formula, system, theory, remark, result
bare Pt(111), "reaction MoCp2H2 → MoH2(C5H5)* + C5H5* (MoCp2H2 = bis(cyclopentadienyl)dihydridomolybdenum), 1.07 nm² cell", rev-vdW-DF2//r²SCAN+rVV10, not checked against measurements; its electronic state is in doubt; the path was followed in a higher electronic state, "final-state energy with products adsorbed, relative to reactants at infinite separation -3.17 eV"
CoCp2 adsorbed on bare monoclinic HfO2(-111), molecularly adsorbed at 0.76 per nm², ωB97M-V//r²SCAN+rVV10, not checked against measurements, ΔE_ads (negative means binding) -1.15 eV
"polar orthorhombic (Pca21) Hf0.5Zr0.5O2 with Al on 6.25% of the cation sites, Y on 6.25% of the cation sites and compensating vacancies on 3.12% of the O sites", "stress-free, one quasi-random Hf14Zr14Al2Y2O62 cell, single domain, axis 1 the long one and 3 along the polarization as counted from fluorite", DFT (r2SCAN), not checked against measurements, piezoelectric coefficient e33 -1.53 C/m²; piezoelectric coefficient e31 -0.72 C/m²; piezoelectric coefficient e32 -1.47 C/m²; piezoelectric coefficient e15 -0.24 C/m²; piezoelectric coefficient e24 1.15 C/m²
"bare Ru(0001) versus methylated amorphous SiO2 (a model of SiOCH), with 2.8 Si-CH3 and 1.4 OH per nm²", "initial uptake of tricarbonyl(1,3-cyclohexadiene)ruthenium after the inhibitor aniline (100 Pa; a full layer wherever it stays), 10 Pa precursor partial pressure", transition-state theory on r²SCAN+rVV10 (no better than guessing on published processes), "this method missed its lab check on sticking probabilities; first steps on ideal surfaces, not a film's selectivity; one patch of a glass that a learned potential made; the limits are for a further step that takes 1 s or no time; the slab may have a lower form; this approach missed its lab check on selectivity; uptake on Ru(0001) is rough; uptake on SiOCH is rough", minimum log10 ratio of the uptake rate on Ru(0001) to that on SiOCH at 150 °C 14.6; minimum log10 ratio of the uptake rate on Ru(0001) to that on SiOCH at 250 °C 13.1; minimum log10 ratio of the uptake rate on Ru(0001) to that on SiOCH at 350 °C 12.0; upper end of the range of log10(rate on Ru(0001) / rate on SiOCH) for uptake at 150 °C 15.6; upper end of the range of log10(rate on Ru(0001) / rate on SiOCH) for uptake at 250 °C 15.1; upper end of the range of log10(rate on Ru(0001) / rate on SiOCH) for uptake at 350 °C 13.5